First-principles data

According to r2SCAN+U+rVV10, α-VO(SO4) in P4/n (at 300 K) has a median vg of heat-carrying phonons along the κ_max direction of 2.9 km s⁻¹ and a median lifetime of the phonons responsible for heat conduction along the easiest heat-flow direction of 8.7 ps.

According to r2SCAN+rVV10, O12 Se2 Tl1 V3 in P63 (at 600 K) has a median vg of heat-carrying phonons along the κ_max direction of 1.4 km s⁻¹ and a median lifetime of the phonons responsible for heat conduction along the easiest heat-flow direction of 0.83 ps.

At the r2SCAN meta-GGA level, Ba1 O6 Pd1 Te1 in P312 (at 600 K) shows a median group velocity vg of the heat carriers in the most thermally resistive direction of 1.7 km s⁻¹ and a median phonon lifetime (heat-carrying modes, minimum-κ direction) of 7.3 ps.

According to r2SCAN meta-GGA, Sm2OSeF2 in P63/m (at 600 K) has a median vg of heat-carrying phonons along the κ_max direction of 1.6 km s⁻¹ and a median lifetime of the phonons responsible for heat conduction along the easiest heat-flow direction of 4.1 ps.

At the r2SCAN meta-GGA level, thorium nitride fluoride (ThNF) in R-3m (at 300 K) shows a median group velocity vg of the heat carriers in the most thermally resistive direction of 1.7 km s⁻¹ and a median phonon lifetime (heat-carrying modes, minimum-κ direction) of 26 ps.

At the r2SCAN meta-GGA level, Nd2Fe2O3Se2 in I4/mmm (at 300 K) shows a median group velocity vg of the heat carriers in the most thermally resistive direction of 1.4 km s⁻¹ and a median phonon lifetime (heat-carrying modes, minimum-κ direction) of 8.7 ps.

According to r2SCAN meta-GGA, Hg1 S2 Zn1 in P-4m2 (at 300 K) has a median group velocity vg of the heat carriers in the most thermally resistive direction of 1.2 km s⁻¹ and a median phonon lifetime (heat-carrying modes, minimum-κ direction) of 13 ps.

According to r2SCAN meta-GGA, cupric molybdate-III (at 600 K) has a median group velocity vg of the heat carriers in the most thermally resistive direction of 1.5 km s⁻¹ and a median phonon lifetime (heat-carrying modes, minimum-κ direction) of 3.1 ps.

At the r2SCAN meta-GGA level, Ba1 N8 Sr1 V4 in P-31m (at 300 K) shows a median vg of heat-carrying phonons along the κ_max direction of 2.2 km s⁻¹ and a median lifetime of the phonons responsible for heat conduction along the easiest heat-flow direction of 12 ps.

According to r2SCAN+rVV10, O4 Sb2 Sr1 in C2/m (at 300 K) has a median vg of heat-carrying phonons along the κ_max direction of 2.4 km s⁻¹ and a median lifetime of the phonons responsible for heat conduction along the easiest heat-flow direction of 7.0 ps.

According to r2SCAN meta-GGA, Ag1 Cu1 O4 Pt1 in C2/m (at 300 K) has a median vg of heat-carrying phonons along the κ_max direction of 2.1 km s⁻¹ and a median lifetime of the phonons responsible for heat conduction along the easiest heat-flow direction of 10 ps.

At the r2SCAN+rVV10 level, Ba1 Cu1 Gd1 Te3 in Cmcm (at 300 K) shows a median group velocity vg of the heat carriers in the most thermally resistive direction of 1.3 km s⁻¹ and a median phonon lifetime (heat-carrying modes, minimum-κ direction) of 22 ps.

At the r2SCAN+rVV10 level, Ag1 Rb2 Se4 V1 in Fddd (at 300 K) shows a median vg of heat-carrying phonons along the κ_max direction of 1.1 km s⁻¹ and a median lifetime of the phonons responsible for heat conduction along the easiest heat-flow direction of 3.3 ps.

At the r2SCAN+rVV10 level, Ac1 Br1 Cl1 F1 in R3m (at 600 K) shows a median group velocity vg of the heat carriers in the most thermally resistive direction of 0.95 km s⁻¹ and a median phonon lifetime (heat-carrying modes, minimum-κ direction) of 9.5 ps.

According to r2SCAN+rVV10, Cd1 Cs1 Se3 Y1 in Cmcm (at 300 K) has a median vg of heat-carrying phonons along the κ_max direction of 1.3 km s⁻¹ and a median lifetime of the phonons responsible for heat conduction along the easiest heat-flow direction of 7.9 ps.

At the r2SCAN meta-GGA level, MgAuF5 in P-1 (at 300 K) shows a median vg of heat-carrying phonons along the κ_max direction of 2.1 km s⁻¹ and a median lifetime of the phonons responsible for heat conduction along the easiest heat-flow direction of 6.9 ps.

According to r2SCAN+U+rVV10, NiO2 in R-3m (at 600 K) has a median group velocity vg of the heat carriers in the most thermally resistive direction of 1.8 km s⁻¹ and a median phonon lifetime (heat-carrying modes, minimum-κ direction) of 16 ps.

At the r2SCAN+U+rVV10 level, As2 O9 V3 in P4bm (at 300 K) shows a median group velocity vg of the heat carriers in the most thermally resistive direction of 1.8 km s⁻¹ and a median phonon lifetime (heat-carrying modes, minimum-κ direction) of 7.4 ps.

At the r2SCAN+rVV10 level, Pd1 Se3 Sn1 in C2/m (at 300 K) shows a median vg of heat-carrying phonons along the κ_max direction of 2.0 km s⁻¹ and a median lifetime of the phonons responsible for heat conduction along the easiest heat-flow direction of 13 ps.

At the r2SCAN meta-GGA level, C2 K2 Pt1 in P-3m1 (at 300 K) shows a median group velocity vg of the heat carriers in the most thermally resistive direction of 1.3 km s⁻¹ and a median phonon lifetime (heat-carrying modes, minimum-κ direction) of 16 ps.

At the r2SCAN+U+rVV10 level, high-temperature monoclinic chromic iodide (at 600 K) shows a median group velocity vg of the heat carriers in the most thermally resistive direction of 1.0 km s⁻¹ and a median phonon lifetime (heat-carrying modes, minimum-κ direction) of 14 ps.

At the r2SCAN+U level, F1 Ni1 O2 in C2221 (at 300 K) shows a median vg of heat-carrying phonons along the κ_max direction of 3.0 km s⁻¹ and a median lifetime of the phonons responsible for heat conduction along the easiest heat-flow direction of 0.95 ps.

According to r2SCAN+rVV10, gadolinium oxide bromide (GdOBr) in P4/nmm (at 600 K) has a median group velocity vg of the heat carriers in the most thermally resistive direction of 0.86 km s⁻¹ and a median phonon lifetime (heat-carrying modes, minimum-κ direction) of 3.7 ps.

According to r2SCAN meta-GGA, PbLa3VO8 in Cmcm (at 600 K) has a median group velocity vg of the heat carriers in the most thermally resistive direction of 1.7 km s⁻¹ and a median phonon lifetime (heat-carrying modes, minimum-κ direction) of 6.2 ps.